{"compound": "intermetallic DyCuSn", "space_group": "P63mc, #186", "system": "(11-20) facet, 4.5 Å film", "method": "PET-OMat-S (machine-learned potential)", "γ_surf [J m-2]": 1.11}